Calculated properties

Within dielectric-dependent range-separated hybrid r2SCAN, Mo on B's site in free-standing monolayer h-BN (remark: the conduction band edge is a weakly bound state; such values missed their lab check) is found to have a (+/0) charge transition level below the CBM of 5.85 eV.